Calculated properties

Compound & Case & Theory & Result \\
\hline
isolated Ge⁰–Br⁰ atom pair & energetically lowest electronic state obtained & scalar-relativistic r²SCAN & highest occupied orbital energy (1.2 Å apart) -2.48 eV; highest occupied orbital energy (1.3 Å apart) -2.60 eV; highest occupied orbital energy (1.4 Å apart) -2.74 eV; highest occupied orbital energy (1.5 Å apart) -2.90 eV; highest occupied orbital energy (1.6 Å apart) -3.07 eV; highest occupied orbital energy (1.8 Å apart) -3.45 eV \\
isolated Na⁰–Sb⁰ atom pair & energetically lowest electronic state obtained & scalar-relativistic r²SCAN & highest occupied orbital energy (1.8 Å apart) -4.03 eV; highest occupied orbital energy (2 Å apart) -3.75 eV; highest occupied orbital energy (2.2 Å apart) -3.91 eV; highest occupied orbital energy (2.4 Å apart) -3.93 eV; highest occupied orbital energy (2.6 Å apart) -3.92 eV \\